{"compound": "WMoSSe3", "space_group": "P-6m2, #187", "system": "neutral missing selenium atom (site 3 of 3), 36-atom cell", "method": "r2SCAN+D3(BJ)", "average outward displacement of the defect's nearest neighbors [Å]": -0.028, "displacement d_max of the most displaced host atom [Å]": 0.045}
{"compound": "ordered ReSe0.5Te1.5", "space_group": "P-1, #2", "system": "neutral rhenium on the selenium site, 36-atom cell", "method": "r2SCAN+rVV10", "average outward displacement of the defect's nearest neighbors [Å]": -0.023, "displacement d_max of the most displaced host atom [Å]": 0.102}
{"compound": "W2Mo2S5Te3", "space_group": "P3m1, #156", "system": "neutral missing tellurium atom (site 1 of 3), 48-atom cell", "method": "r2SCAN+rVV10", "average outward displacement of the defect's nearest neighbors [Å]": -0.091, "displacement d_max of the most displaced host atom [Å]": 0.122}
{"compound": "LaTi2Ir2", "space_group": "I4/mmm, #139", "system": "neutral missing titanium atom, 25-atom cell", "method": "DFT (r2SCAN)", "average outward displacement of the defect's nearest neighbors [Å]": 0.151, "displacement d_max of the most displaced host atom [Å]": 0.153}
{"compound": "Co3Pd", "space_group": "P4/mmm", "system": "neutral Pd vacancy, 32-atom cell", "method": "DFT (r2SCAN)", "average outward displacement of the defect's nearest neighbors [Å]": -0.066, "displacement d_max of the most displaced host atom [Å]": 0.147}
{"compound": "MgZn2Se3", "space_group": "I-4m2", "system": "neutral Mg vacancy, 30-atom cell", "method": "DFT (r2SCAN)", "average outward displacement of the defect's nearest neighbors [Å]": -0.152, "displacement d_max of the most displaced host atom [Å]": 0.190}
{"compound": "CuAl7", "space_group": "P4/mmm, #123", "system": "neutral copper on the aluminum site (site 3 of 4), 32-atom cell", "method": "DFT (r2SCAN)", "average outward displacement of the defect's nearest neighbors [Å]": -0.036, "displacement d_max of the most displaced host atom [Å]": 0.055}
{"compound": "Ca2Ir4ZnGe3", "space_group": "P-4m2", "system": "neutral Ir vacancy (site 3 of 3), 30-atom cell", "method": "DFT (r2SCAN)", "average outward displacement of the defect's nearest neighbors [Å]": -0.086, "displacement d_max of the most displaced host atom [Å]": 0.258}
{"compound": "Sc4VRu5", "space_group": "P4/mmm, #123", "system": "neutral missing ruthenium atom (site 1 of 3), 40-atom cell", "method": "DFT (r2SCAN)", "average outward displacement of the defect's nearest neighbors [Å]": 0.007, "displacement d_max of the most displaced host atom [Å]": 0.029}
{"compound": "Zr3Ta2Ti3Si8", "space_group": "Pm, #6", "system": "neutral missing tantalum atom (site 2 of 2), 32-atom cell", "method": "DFT (r2SCAN)", "average outward displacement of the defect's nearest neighbors [Å]": -0.046, "displacement d_max of the most displaced host atom [Å]": 0.095}
{"compound": "Ta8Cr", "space_group": "I4/mmm", "system": "neutral Ta vacancy (8-fold site), 27-atom cell", "method": "DFT (r2SCAN)", "average outward displacement of the defect's nearest neighbors [Å]": -0.114, "displacement d_max of the most displaced host atom [Å]": 0.124}
{"compound": "GdCo4B", "space_group": "P6/mmm, #191", "system": "neutral missing gadolinium atom (20-fold site), 36-atom cell", "method": "DFT (PBEsol)", "average outward displacement of the defect's nearest neighbors [Å]": -0.082, "displacement d_max of the most displaced host atom [Å]": 0.366}
{"compound": "Fe3PtNi4", "space_group": "R-3m, #166", "system": "neutral platinum on the iron site, 32-atom cell", "method": "DFT (r2SCAN)", "average outward displacement of the defect's nearest neighbors [Å]": 0.039, "displacement d_max of the most displaced host atom [Å]": 0.063}
{"compound": "Ba2ScHfO6", "space_group": "Fm-3m", "system": "neutral O vacancy, 30-atom cell", "method": "DFT (r2SCAN)", "average outward displacement of the defect's nearest neighbors [Å]": 0.157, "displacement d_max of the most displaced host atom [Å]": 0.289}
{"compound": "Ga2Al6As5Sb3", "space_group": "Cm, #8", "system": "neutral missing gallium atom (next to 2 As and 2 Sb), 32-atom cell", "method": "DFT (r2SCAN)", "average outward displacement of the defect's nearest neighbors [Å]": -0.191, "displacement d_max of the most displaced host atom [Å]": 0.338}
{"compound": "NbWTi2O8", "space_group": "Cmm2, #35", "system": "neutral missing titanium atom (site 2 of 2), 24-atom cell", "method": "DFT (r2SCAN)", "average outward displacement of the defect's nearest neighbors [Å]": 0.102, "displacement d_max of the most displaced host atom [Å]": 0.199}
{"compound": "Mo5RuAgAl", "space_group": "Pmm2", "system": "neutral Mo-on-Ag antisite, 32-atom cell", "method": "DFT (r2SCAN)", "average outward displacement of the defect's nearest neighbors [Å]": -0.018, "displacement d_max of the most displaced host atom [Å]": 0.052}
{"compound": "ordered CuS0.5Te0.5", "space_group": "I-42d, #122", "system": "neutral missing sulfur atom, 32-atom cell", "method": "DFT (r2SCAN)", "average outward displacement of the defect's nearest neighbors [Å]": 0.944, "displacement d_max of the most displaced host atom [Å]": 0.949}
{"compound": "Mn2Fe3Ga3", "space_group": "Pmmm, #47", "system": "neutral missing iron atom (site 2 of 3), 32-atom cell", "method": "DFT (r2SCAN)", "average outward displacement of the defect's nearest neighbors [Å]": -0.012, "displacement d_max of the most displaced host atom [Å]": 0.037}
{"compound": "Ba2Sr3In5Sn", "space_group": "P-6m2", "system": "neutral In-on-Sr antisite (5-fold site), 33-atom cell", "method": "DFT (r2SCAN)", "average outward displacement of the defect's nearest neighbors [Å]": -0.153, "displacement d_max of the most displaced host atom [Å]": 0.278}
{"compound": "In3Al3P2Sb4", "space_group": "P1, #1", "system": "neutral missing phosphorus atom (next to 2 Al and 2 In), 24-atom cell", "method": "DFT (r2SCAN)", "average outward displacement of the defect's nearest neighbors [Å]": -0.477, "displacement d_max of the most displaced host atom [Å]": 2.362}
{"compound": "KSnFBr2", "space_group": "P21/m, #11", "system": "neutral missing bromine atom (5-fold site), 30-atom cell", "method": "r2SCAN+D3(BJ)", "remark": "doubtful: a label or description may not fit the structure that was computed", "average outward displacement of the defect's nearest neighbors [Å]": -0.376}
{"compound": "Mg4Au2Ag3", "space_group": "P-3m1, #164", "system": "neutral missing gold atom, 36-atom cell", "method": "DFT (r2SCAN)", "remark": "doubtful: the result may have an error that comes from the set-up or the analysis", "average outward displacement of the defect's nearest neighbors [Å]": -0.024}
{"compound": "Ru2RhNi2Al5", "space_group": "P4mm", "system": "neutral Ru vacancy (8-fold site), 40-atom cell", "method": "DFT (r2SCAN)", "average outward displacement of the defect's nearest neighbors [Å]": -0.006, "displacement d_max of the most displaced host atom [Å]": 0.035}
{"compound": "Rb2CrH5", "space_group": "P4/mmm, #123", "system": "neutral missing chromium atom, 32-atom cell", "method": "DFT (r2SCAN)", "remark": "not the ground state", "average outward displacement of the defect's nearest neighbors [Å]": -0.278, "displacement d_max of the most displaced host atom [Å]": 2.455}
{"compound": "Co7Ga", "space_group": "Fm-3m, #225", "system": "neutral missing cobalt atom (next to 10 Co and 2 Ga), 32-atom cell", "method": "DFT (PBEsol)", "average outward displacement of the defect's nearest neighbors [Å]": -0.025, "displacement d_max of the most displaced host atom [Å]": 0.088}
{"compound": "Ga3AlAsSb3", "space_group": "P1, #1", "system": "neutral missing aluminum atom, 32-atom cell", "method": "DFT (r2SCAN)", "average outward displacement of the defect's nearest neighbors [Å]": -0.329, "displacement d_max of the most displaced host atom [Å]": 0.353}
{"compound": "half-Heusler HoPtSb", "system": "neutral missing antimony atom, 24-atom cell", "method": "DFT (PBEsol)", "average outward displacement of the defect's nearest neighbors [Å]": 0.138, "displacement d_max of the most displaced host atom [Å]": 0.138}
{"compound": "LiCaAs", "space_group": "P4/nmm, #129", "system": "neutral lithium on the calcium site, 24-atom cell", "method": "DFT (PBEsol)", "average outward displacement of the defect's nearest neighbors [Å]": -0.043, "displacement d_max of the most displaced host atom [Å]": 0.113}
{"compound": "Zr2PtPdAl2", "space_group": "P-6m2, #187", "system": "neutral missing zirconium atom, 36-atom cell", "method": "DFT (r2SCAN)", "average outward displacement of the defect's nearest neighbors [Å]": -0.116, "displacement d_max of the most displaced host atom [Å]": 0.404}
{"compound": "ordered Ta0.5Nb1.5O5", "space_group": "P1, #1", "system": "neutral tantalum on the niobium site (site 3 of 3), 28-atom cell", "method": "hybrid DFT (HSE06)", "average outward displacement of the defect's nearest neighbors [Å]": -0.001, "displacement d_max of the most displaced host atom [Å]": 0.022}
{"compound": "Ca2Rh3Al", "space_group": "R-3m, #166", "system": "neutral missing aluminum atom, 24-atom cell", "method": "DFT (r2SCAN)", "average outward displacement of the defect's nearest neighbors [Å]": 0.058, "displacement d_max of the most displaced host atom [Å]": 0.116}